Calculated properties

Sc<sub>3</sub>AlN<sub>4</sub> (Pm-3m), 4 GPa | PBEsol | mean atomic volume 10.4 Å³ per atom
Ti<sub>5</sub>Nb (Cmmm) | PBEsol | mean atomic volume 16.7 Å³ per atom